Computed values

We ran HSE06 hybrid DFT on V_O–S complex near the a-SiO₂/a-InGaZnO₄ interface (3.3 Å into the amorphous InGaZnO4 from interface 1) (remark: one site in one model; a metastable level; includes a wider rearrangement of the stack; an unsure charge correction; its depth differs with its charge; this method missed its lab check) and found that its (+3/+2) charge transition level above the VBM of amorphous InGaZnO₄ is 1.40 eV.